Calculated properties

Within r2SCAN+U, under hydrostatic pressure, Tb2NiMnO6 (space group P21/c) is found to have a bulk modulus under hydrostatic pressure of 196 GPa. Ca2BeSi2O7 (space group P-421m) was studied in r2SCAN, under hydrostatic pressure, where its bulk modulus under hydrostatic pressure equals 117 GPa.